free-standing HfO2 slab (parent phase: polar orthorhombic Pca21, orientation: (100), cation layers: 6), polar axis c, 1×2 cell, bare, doped with 1 Be for Hf and 1 O vacancy per 51 Å² cell, dopants in the second cation layer | r2SCAN on r2SCAN+rVV10 geometries (remark: the same calculation in r2SCAN+rVV10 missed its lab check; the doped film is only metastable with the dopants in the middle; includes a rearrangement of a face with the dopants in the middle) | Be segregation energy from the middle of the slab, negative values favourable -0.679 eV per Be
the reaction 1/4 ZrSi2(s) + SiH3Cl(g) → 3/2 Si(s) + 1/4 ZrCl4(g) + 3/2 H2(g) | rev-vdW-DF2 (remark: this method missed its lab check, putting depositions too far uphill) | ZPE-uncorrected reaction energy (electronic energies only) -0.36 eV | Δ_rG at 200 °C, p_i = 1 bar for every gas -0.72 eV | Δ_rG at 300 °C, p_i = 1 bar for every gas -0.78 eV | Δ_rG at 400 °C, p_i = 1 bar for every gas -0.85 eV
bulk solid phase of SnF4 [I4/mmm], etch reaction SnF4(s) + THF(g) → SnF4(THF)(g) | r2SCAN+rVV10 | overall reaction energy per atom removed 0.93 eV
reconstructed α-cristobalite SiO2(101) with NH2, after adsorbing 3.7 HCl per nm², removal of one surface atom as H2O(g), 1.63 nm² cell | RPBE//r2SCAN+rVV10 (remark: not checked against measurements; an upper bound; the surface is metastable, as it has a lower form) | E_removal (easiest site found, any ligands from the surface) 4.60 eV
bare AlN(10-10), surface Al atom (bonded to 3 N, and to N of the adsorbate; level with the adsorbate-free surface's top heavy atom; Al-N 1.85 to 1.97 Å, Al-adsorbate N 1.95 Å) beside reacted Ta(NMe2)5 (split into C8H24N4Ta (on Al and N) and C2H6N (on Al)), coverage 0.59 per nm² | r2SCAN on r2SCAN+rVV10 geometries (remark: other products may be lower) | net Bader charge of the aluminum atom in the ground state 2.40 e | Al Bader charge (core-hole state, incl. hole charge) 2.65 e
La2Si2O7 (amorphous), reaction Si-O + HBr → Si-Br + H-O of one molecule with one Si-O bond, at one 1.63 Å bond picked as typical, with the attacked Si bonded to 4 O, and the leaving O to 1 Si and 2 La at angles of 103° and 134° to the bond | r2SCAN on r2SCAN+rVV10 geometries (remark: the same calculation in r2SCAN+rVV10 missed its lab check on reaction energies; a learned potential made the glass; other bonds change too; the search is unsure in glasses with a metal; the molecule splits at another bond first) | reaction energy relative to the gas-phase molecule and the pristine glass (negative = exothermic) 1.27 eV
bilayer of GaSe-type GaInS2 (S-In-Ga-S from the bottom) on PtSe2 sliding from AbC AbbA to AbC BccB stacking, sites lettered from the bottom, anions in capitals, strained to a common lattice | HSE06-D3(BJ) on r2SCAN+rVV10 geometries (remark: not checked against measurements) | Δ(V_vac,top − V_vac,bottom) -69.8 mV | reversible 2D polarisation P_⊥ (half the absolute change in perpendicular dipole moment per unit area) 0.309 pC/m
wurtzite gallium mononitride [P63mc], Mn substitutional on Ga neighboring a S substitutional on N, charge +1, spin 2, about Cs symmetry, nucleus: Ga with 4 N at 1.92 to 1.97 Å, 2.87 Å from the atom with the most spin, mean of 2 alike | PBEsol on HSE06 geometries | C_Q(⁶⁹Ga) -11.6 MHz | ∫(ρ↑ − ρ↓) dV over the atom's Voronoi cell 0.011 electrons
a free-standing (001) film of 6 cation layers cut from monoclinic (P21/c) ZrO2, 2×1 cell, bare, doped with 1 Sr for Zr and 1 O vacancy per 54 Å² cell, dopants in the outermost cation layer | r2SCAN+rVV10 (remark: not checked against measurements) | dopant formation energy with rock-salt SrO as source and monoclinic ZrO2 as sink -1.091 eV per Sr | vacuum-level offset of the doped film minus that of the undoped film (dopant-side face relative to the opposite face) -1.78 eV
Si4O5N2 on Si(001), Si atom (bonded to 4 Si at 2.36 to 2.39 Å; 2.7 Å from the defect's centre; 4.8 Å into the Si from the interface) at interstitial H (charge -1; 7.4 Å into the Si from the interface) in a stack | r2SCAN ΔSCF on HSE06 geometries (remark: atoms' shifts narrowly missed their lab check; one small model of the interface; the frozen core made Si's shifts 12% too large in test molecules) | Si 2p binding energy shift with respect to the same atom without the defect -0.62 eV
undercoordinated Si atom with one dangling bond and one bond each to Ge, O and Si in the vicinity of the interface of SiO2 with strained Si0.5Ge0.5(001) lattice-matched to Si, 0.7 Å into the Si0.5Ge0.5 from interface 2, total charge 0, reaction: Si-H + H′2 → Si-H′ + HH′ | RPBE + transition-state theory with a kT/h prefactor (remark: one path at one site in one model; the products have a lower arrangement; the same calculation in HSE06 missed its lab check) | zero-point-corrected log10 of the reverse reaction rate in s⁻¹ at 125 °C -4.0 | zero-point-corrected log10 of the reverse reaction rate in s⁻¹ at 400 °C 3.1
sphalerite zinc monoselenide, Ag substitutional on Zn, in its lowest form at each charge | HSE06 (remark: not checked against measurements) | isotropic elastic dipole in charge state -1 with the Fermi level at the VBM (positive for lattice expansion) 2.8 eV